Crystal & Space group & Functional & Result \\
\hline
Ba$_{4}$PdPtCl$_{2}$ & No. 10 & r2SCAN+rVV10 & volume 34 Å^3/atom \\
Tl$_{2}$VBr$_{4}$ & No. 55 & r2SCAN+U+rVV10 & density-of-states mass of conduction electrons 0.41 m_e; N$_{C}$ (300 K) 6.6e+18 cm^-3; separation between the lowest conduction band and the next one of the same spin 0.20 eV; separation between the spin-up and spin-down conduction band minima 0.08 eV; hole effective mass m$_{p}$* 2.4 m_e; valence-band density-of-states effective mass 1.7 m_e \\
YCmCl$_{6}$ & No. 5 & r2SCAN+rVV10 & density-of-states mass of conduction electrons 18 m_e; N$_{C}$ (300 K) 1.9e+21 cm^-3; separation between the lowest conduction band and the next one of the same spin 0.08 eV; separation between the spin-up and spin-down conduction band minima 0.64 eV; hole effective mass m$_{p}$* 2.5 m_e; in-plane hole effective mass m*$_{h}$,∥ 4.5 m_e \\
YAsTe & No. 62 & r2SCAN+rVV10 shifted to the HSE06 gap & refractive index n$_{a}$ at 589 nm 4.68; refractive index n along [010] at λ = 589 nm 4.87; c-axis refractive index at 589 nm 3.76 \\
C$_{18}$H$_{18}$O$_{4}$S$_{2}$ & No. 5 & r2SCAN+rVV10 shifted to the HSE06 gap & n$_{∞}$ 1.83; electronic part of the relative permittivity (ε$_{el}$) 3.34; n(589 nm) 1.89; Δn(λ → ∞) 0.285; optical birefringence at 589 nm 0.335; Abbe number 16 \\
CaCrO(AsO$_{4}$) & No. 15 & r2SCAN+U & antiferromagnetic-to-paramagnetic transition temperature 34 K; mean-field critical temperature 133 K; paramagnetic Curie temperature θ$_{p}$ -121 K; magnon bandwidth W 24 meV; highest magnon speed 12 km s⁻¹; minimum spin-wave velocity 1.0 km s⁻¹ \\
Y$_{2}$Co$_{17}$ & No. 194 & r2SCAN meta-GGA & E$_{f}$ -0.1 eV per atom \\
TiMo(PO$_{4}$)$_{3}$ & No. 161 & r2SCAN+U shifted to the HSE06 gap & ordinary-ray index of refraction at a wavelength of 589 nm 2.06; c-axis refractive index at 589 nm 2.03 \\